DFT-r2SCAN run on Ca₄HfN₄ (P1̄) finished: mean Bader charge (Ca) = 1.43 e, mean Bader charge (Hf) = 2.13 e, mean Bader charge (N) = -1.97 e
DFT-r2SCAN run on CaHfIrO6 (P-31c) finished: mean Bader charge (Ca) = 1.67 e, mean Bader charge (Hf) = 2.70 e, mean Bader charge (Ir) = 2.28 e, mean Bader charge (O) = -1.11 e
DFT-r2SCAN run on Cu₂Si₂Sr₃ (C2/m) finished: mean Bader charge (Sr) = 1.32 e, mean Bader charge (Cu) = -0.72 e, mean Bader charge (Si) = -1.27 e
r2SCAN+rVV10 run on Sb₂ScSe₆Tl₃ (C2/m) finished: mean Bader charge (Tl) = 0.55 e, mean Bader charge (Sc) = 1.78 e, mean Bader charge (Sb) = 1.06 e, mean Bader charge (Se) = -0.92 e
DFT-r2SCAN run on C₆Mn₁₂Y (R3̄m) finished: mean Bader charge (Y) = 1.74 e, mean Bader charge (Mn) = 0.58 e, mean Bader charge (C) = -1.45 e
DFT-r2SCAN run on Al₂HfO₅ (Cmcm) finished: mean Bader charge (Al) = 2.59 e, mean Bader charge (Hf) = 2.69 e, mean Bader charge (O) = -1.57 e
DFT-r2SCAN run on BaO₆RuSr₂ (P2₁/c) finished: mean Bader charge (Ba) = 1.55 e, mean Bader charge (Sr) = 1.62 e, mean Bader charge (Ru) = 2.27 e, mean Bader charge (O) = -1.18 e
DFT-r2SCAN run on Sr2ZnPoO6 (C2/m) finished: mean Bader charge (Sr) = 1.64 e, mean Bader charge (Zn) = 1.44 e, mean Bader charge (Po) = 2.94 e, mean Bader charge (O) = -1.28 e
DFT-r2SCAN run on Mn2RhPt (P4/mmm) finished: mean Bader charge (Mn) = 0.86 e, mean Bader charge (Rh) = -0.61 e, mean Bader charge (Pt) = -1.10 e
DFT-r2SCAN run on L12 Pd₃Pt finished: mean Bader charge (Pd) = 0.08 e, mean Bader charge (Pt) = -0.23 e
DFT-r2SCAN run on Ca₂In₃Zn₂ (Cmcm) finished: mean Bader charge (Ca) = 1.38 e, mean Bader charge (Zn) = -0.29 e, mean Bader charge (In) = -0.72 e
DFT-r2SCAN run on TaCoSi (P21/m) finished: mean Bader charge (Ta) = 1.25 e, mean Bader charge (Co) = -0.60 e, mean Bader charge (Si) = -0.65 e